Formula; Case; Method; Remark; Passivation reaction energy (negative if exothermic) exchanging atoms with O2 molecules and H2 molecules (Fermi level at mid-gap of 4H-SiC) [eV]; Passivation reaction energy (negative if exothermic) from H2O, releasing 1/2 H2 (Fermi level at mid-gap of 4H-SiC) [eV]
C dangling bond (backed by three Si) with added OH near the interface of SiO2 on the polar faces of 4H-SiC; interface 2 (SiO2 on the carbon face, (000-1), of 4H-SiC), 1.0 Å into the 4H-SiC; HISS; "one site in one model; the site was built around H, so may be tight; a lower structure may be missing; not checked against measurements"; -2.77; -0.01